Calculated properties

1. δ-TiN(0 0 1) slab, 10.6 Å thick: PW91 (remark: doubtful: it includes the strain energy of another functional's geometry) γ_surf 1.3 J/m^2
2. YB4(1 0 0) slab (P4/mbm), 7.0 Å thick: DFT (LDA) (remark: doubtful) density of states within about 0.2 eV of the Fermi energy 0.183 states/eV per atom
3. SiC3 (Fmm2): DFT (LDA) electron effective mass m* 0.40 m_e
4. wurtzite-derived ZnSiN2(0 1 0) slab, 9.4 Å thick: DFT (PBEsol) electron affinity (EA) 3.6 eV